Simulation summary

1. amorphous SiO2 surface with an OH density of 4.1 nm⁻², MoF6 adsorbed on a full inhibitor layer of trimethoxy(propyl)silane (bound by Si(nPr)(OMe)3 + H* → SiC5H13O2* + CH4O; 2.8 per nm²), less one molecule per cell,, 1.45 nm² slab cell, gas phase at 10 Pa: transition-state theory on rev-vdW-DF2//r2SCAN+rVV10 (remark: not checked against measurements; one patch of a glass that a learned potential made; the slab has a lower form; with estimated vibrations) log10 θeq of the intact molecule at 400 °C, neglecting reactions -9.0